Computed values

Q: What does r2SCAN+rVV10 with HSE06 band edges give for ZrNI on BiTeI (remark: unreliable, as it has next to no gap; this method failed a lab check: barrier for holes)?
A: The ΔEv (bottom layer relative to the top layer) is -0.924 eV.

Q: What does r2SCAN+U give for AlTi2VO6 (space group P1)?
A: The rms displacement of V along the a axis at 298 K is 0.060 Å, the rms displacement of V along the b axis at 298 K is 0.060 Å, the rms thermal displacement of V atoms parallel to c at 298 K is 0.060 Å, the rms displacement of O along the a axis at 298 K is 0.068 Å, the rms displacement of O along the b axis at 298 K is 0.068 Å and the rms thermal displacement of O atoms parallel to c at 298 K is 0.069 Å.

Task: estimate the r2SCAN+rVV10 result for 197Au Mössbauer spectroscopy of monoclinic PbAuCl₃ (lead gold chloride) (space group P2₁/c).
Answer: gold quadrupole splitting Δ -4.05 mm/s, gold electric field gradient (Vzz) -37.0 ×10²¹ V/m² and asymmetry parameter of the electric field gradient at Au 0.44

Q: What does r²SCAN give for tetragonal Sr₂Pd₄AuSn₃ intermetallic (space group P4̄m2)?
A: The single-crystal elastic constant C44 is 10.1 GPa.

Q: What does r²SCAN give for La4RuIr (space group Cmmm)?
A: The magnitude of CQ(Ir) is 171 MHz and the max. NQR freq. (Ir) is 85.4 MHz.

Q: What does r2SCAN with HSE06 band edges give for a Sn-on-Mg antisite in inverse spinel magnesium orthostannate (space group Imma) (site 4c at 0.25 0.25 0.25, in the growth that favours it most) (remark: further charges may be stable)?
A: The midgap formation energy is -0.99 eV.

Task: estimate the r2SCAN with HSE06 band edges result for Nb on Ti's site in Mg6TiO8 (space group Fm-3m) (remark: further charges may be stable).
Answer: (0/+) CTL above the VBM 4.53 eV and (0/+) CTL below the CBM 0.94 eV

Task: estimate the r²SCAN result for monoclinic Sc₄AuPSe₂ (space group P2/m).
Answer: gold electric field gradient (Vzz) -14.5 ×10²¹ V/m², asymmetry parameter of the electric field gradient at Au 0.96, magnitude of CQ(Au) 192 MHz and max. NQR freq. (Au) 110 MHz